Within DFT-r2SCAN, orthorhombic CaNi<sub>6</sub>Cu<sub>6</sub> (No. 71) is found to have a Bader volume averaged over Ca sites of 12.0 Å3, a Bader volume averaged over Ni sites of 12.3 Å3 and a Bader volume averaged over Cu sites of 12.3 Å3.
Within DFT-r2SCAN, Ba4Zr3O10 (I4/mmm) is found to have a Bader volume averaged over Ba sites of 23.4 Å3, a Bader volume averaged over Zr sites of 9.8 Å3 and a Bader volume averaged over O sites of 14.4 Å3.
tetragonal BaPt<sub>2</sub>Sn<sub>2</sub> (No. 129) was studied in DFT-r2SCAN, where its Bader volume averaged over Ba sites equals 25.4 Å3, its Bader volume averaged over Pt sites equals 26.8 Å3 and its Bader volume averaged over Sn sites equals 21.2 Å3.
monoclinic Na<sub>2</sub>CdGe<sub>2</sub>S<sub>6</sub> (No. 9) was studied in DFT-r2SCAN, where its Bader volume averaged over Na sites equals 10.7 Å3, its Bader volume averaged over Cd sites equals 19.8 Å3, its Bader volume averaged over Ge sites equals 12.6 Å3 and its Bader volume averaged over S sites equals 33.6 Å3.
Ca3Cu2Ni(PO4)4 (P21) was studied in r2SCAN+U, where its Bader volume averaged over Ca sites equals 12.2 Å3, its Bader volume averaged over Cu sites equals 10.2 Å3, its Bader volume averaged over Ni sites equals 9.3 Å3, its Bader volume averaged over P sites equals 2.8 Å3 and its Bader volume averaged over O sites equals 15.0 Å3.
Within r2SCAN+rVV10, cubic Cs<sub>2</sub>KLuCl<sub>6</sub> (No. 225) is found to have a Bader volume averaged over Cs sites of 41.7 Å3, a Bader volume averaged over K sites of 18.7 Å3, a Bader volume averaged over Lu sites of 12.9 Å3 and a Bader volume averaged over Cl sites of 35.5 Å3.
monoclinic Sc<sub>2</sub>Ti<sub>4</sub>Zn<sub>3</sub>N<sub>3</sub> (No. 15) was studied in DFT-r2SCAN, where its Bader volume averaged over Sc sites equals 11.2 Å3, its Bader volume averaged over Ti sites equals 10.2 Å3, its Bader volume averaged over Zn sites equals 21.2 Å3 and its Bader volume averaged over N sites equals 12.1 Å3.
Within DFT-r2SCAN, trigonal HfAl<sub>4</sub>C<sub>4</sub> (No. 164) is found to have a Bader volume averaged over Hf sites of 11.2 Å3, a Bader volume averaged over Al sites of 4.3 Å3 and a Bader volume averaged over C sites of 19.1 Å3.
Mg2InSn3 (Cmmm) was studied in DFT-r2SCAN, where its Bader volume averaged over Mg sites equals 8.1 Å3, its Bader volume averaged over In sites equals 26.6 Å3 and its Bader volume averaged over Sn sites equals 35.0 Å3.
Ba2InTiO6 (Fm-3m) was studied in DFT-r2SCAN, where its Bader volume averaged over Ba sites equals 21.8 Å3, its Bader volume averaged over In sites equals 11.0 Å3, its Bader volume averaged over Ti sites equals 6.8 Å3 and its Bader volume averaged over O sites equals 13.1 Å3.
orthorhombic CaAg<sub>4</sub>Zn (No. 51) was studied in DFT-r2SCAN, where its Bader volume averaged over Ca sites equals 14.5 Å3, its Bader volume averaged over Ag sites equals 22.2 Å3 and its Bader volume averaged over Zn sites equals 14.5 Å3.
C20H6F12O12S4 (P-1) was studied in r2SCAN+rVV10, where its Bader volume averaged over C sites equals 8.5 Å3, its Bader volume averaged over H sites equals 5.7 Å3, its Bader volume averaged over O sites equals 16.5 Å3, its Bader volume averaged over S sites equals 5.4 Å3 and its Bader volume averaged over F sites equals 14.7 Å3.
Within r2SCAN+rVV10, hexagonal LaPtSb (No. 194) is found to have a Bader volume averaged over La sites of 21.9 Å3, a Bader volume averaged over Pt sites of 26.8 Å3 and a Bader volume averaged over Sb sites of 26.8 Å3.
tetragonal Lu<sub>2</sub>MoO<sub>6</sub> (No. 142) was studied in DFT-r2SCAN, where its Bader volume averaged over Lu sites equals 11.8 Å3, its Bader volume averaged over Mo sites equals 9.3 Å3 and its Bader volume averaged over O sites equals 12.9 Å3.
Within DFT-r2SCAN, Zr5Ni2Al (I4/mmm) is found to have a Bader volume averaged over Zr sites of 17.7 Å3, a Bader volume averaged over Ni sites of 18.4 Å3 and a Bader volume averaged over Al sites of 23.7 Å3.
MoFe3 (Fm-3m) was studied in DFT-r2SCAN, where its Bader volume averaged over Mo sites equals 14.7 Å3 and its Bader volume averaged over Fe sites equals 11.9 Å3.
Within DFT-r2SCAN, tetragonal Ba<sub>2</sub>Ag<sub>3</sub>In<sub>5</sub> (No. 115) is found to have a Bader volume averaged over Ba sites of 29.1 Å3, a Bader volume averaged over Ag sites of 25.6 Å3 and a Bader volume averaged over In sites of 28.8 Å3.
Within r2SCAN+rVV10, monoclinic PtCrSe<sub>4</sub> (No. 12) is found to have a Bader volume averaged over Pt sites of 17.6 Å3, a Bader volume averaged over Cr sites of 10.5 Å3 and a Bader volume averaged over Se sites of 23.9 Å3.
Within DFT-r2SCAN, Y2In3Si (Pmm2) is found to have a Bader volume averaged over Y sites of 17.9 Å3, a Bader volume averaged over In sites of 27.9 Å3 and a Bader volume averaged over Si sites of 25.5 Å3.
Within DFT-r2SCAN, orthorhombic Ti<sub>5</sub>MnIr<sub>6</sub> (No. 71) is found to have a Bader volume averaged over Ti sites of 8.7 Å3, a Bader volume averaged over Mn sites of 10.9 Å3 and a Bader volume averaged over Ir sites of 20.4 Å3.
Within r2SCAN+rVV10, cubic rubidium sulfide is found to have a Bader volume averaged over Rb sites of 30.6 Å3 and a Bader volume averaged over S sites of 45.5 Å3.
Within DFT-r2SCAN, rhombohedral PdIrF<sub>6</sub> (No. 148) is found to have a Bader volume averaged over Pd sites of 14.8 Å3, a Bader volume averaged over Ir sites of 12.0 Å3 and a Bader volume averaged over F sites of 13.1 Å3.
Within r2SCAN+U, RbAgPuCl5 (C2/c) is found to have a Bader volume averaged over Rb sites of 30.0 Å3, a Bader volume averaged over Ag sites of 24.6 Å3, a Bader volume averaged over Pu sites of 20.6 Å3 and a Bader volume averaged over Cl sites of 35.3 Å3.
Within DFT-r2SCAN, TmNi10Si2 (P4/nmm) is found to have a Bader volume averaged over Tm sites of 13.3 Å3, a Bader volume averaged over Ni sites of 11.5 Å3 and a Bader volume averaged over Si sites of 10.8 Å3.
Within DFT-r2SCAN, hexagonal CrCoIr<sub>6</sub> (No. 187) is found to have a Bader volume averaged over Cr sites of 8.7 Å3, a Bader volume averaged over Co sites of 9.2 Å3 and a Bader volume averaged over Ir sites of 15.2 Å3.
Within DFT-r2SCAN, cubic Y<sub>4</sub>IrIn (No. 216) is found to have a Bader volume averaged over Y sites of 20.9 Å3, a Bader volume averaged over Ir sites of 38.2 Å3 and a Bader volume averaged over In sites of 37.5 Å3.
orthorhombic Cs<sub>4</sub>Ta<sub>2</sub>S<sub>11</sub> (No. 29) was studied in r2SCAN+rVV10, where its Bader volume averaged over Cs sites equals 37.5 Å3, its Bader volume averaged over Ta sites equals 12.0 Å3 and its Bader volume averaged over S sites equals 29.8 Å3.
Within DFT-r2SCAN, LaPt2GaAl (P4/nmm) is found to have a Bader volume averaged over La sites of 21.1 Å3, a Bader volume averaged over Pt sites of 27.4 Å3, a Bader volume averaged over Ga sites of 13.9 Å3 and a Bader volume averaged over Al sites of 7.5 Å3.
Er3B5O12 (Pmna) was studied in DFT-r2SCAN, where its Bader volume averaged over Er sites equals 12.0 Å3, its Bader volume averaged over B sites equals 1.2 Å3 and its Bader volume averaged over O sites equals 11.7 Å3.
Within DFT-r2SCAN, Ca6RhAg5 (Cmmm) is found to have a Bader volume averaged over Ca sites of 14.6 Å3, a Bader volume averaged over Rh sites of 34.5 Å3 and a Bader volume averaged over Ag sites of 33.0 Å3.
orthorhombic Cr<sub>5</sub>MnIr<sub>6</sub> (No. 71) was studied in DFT-r2SCAN, where its Bader volume averaged over Cr sites equals 9.5 Å3, its Bader volume averaged over Mn sites equals 9.8 Å3 and its Bader volume averaged over Ir sites equals 17.7 Å3.
LaRh2GaSb (P4/nmm) was studied in DFT-r2SCAN, where its Bader volume averaged over La sites equals 21.7 Å3, its Bader volume averaged over Rh sites equals 21.0 Å3, its Bader volume averaged over Ga sites equals 15.4 Å3 and its Bader volume averaged over Sb sites equals 22.0 Å3.